Simulation summary

marcasite iron disulfide (Pnnm) by DFT-PBEsol -> Debye temperature (elastic) 730.5 K; vs observed: FeS2 (pyrite, Pa-3): Debye temperature = 645 K (calorimetric)